At the RPBE//PBE0-D3(BJ) level, the gas-phase reaction Zn(C2H5)(acac) → Zn(C2H5) + acac (acac: acetylacetonate) (remark: not checked against measurements) shows a ΔH_298K of reaction of 331.6 kJ mol⁻¹. According to HSE06 ΔSCF on r2SCAN geometries, Bi on the Ti site (Bi_{Ti}) in anatase (titanium dioxide) (charge +1, atom: O with 2 Ti at 1.93 to 2.01 Å and 1 Bi at 2.05 Å, 2.0 Å from the defect) (remark: such values missed their lab check) has an O 1s core-level binding energy shift from the defect-free crystal of 0.39 eV. At the r2SCAN+rVV10 level, a Cl atom (in Cl3OW; bonded to W, and to Ni of the surface; one of 2 alike) of reacted WOCl4 (split into Cl3OW (on Ni and Si) and Cl (on Si)) on clean (010)-oriented NiSi surface (Pnma convention, b shorter than a and c) (θ = 0.89 nm⁻²) (remark: the thin slab distorts; the surface is metastable, as it has a lower form; other products may be lower) shows a Cl–W bond length of 2.42 angstrom, a distance from adsorbate Cl to the bonded surface Ni atom of 2.32 angstrom and a height h above the top non-H atom of the adsorbate-free slab of 2.3 angstrom. According to a collision-limit estimate on ωB97M-V//PBE0-D3(BJ) with Lindemann falloff, the gas-phase reaction MoOF3 → MoF3 + O (remark: not checked against measurements) has a log10 of the upper limit to the rate constant in s⁻¹ at 300 °C in 100 Pa of N2 of -35.0.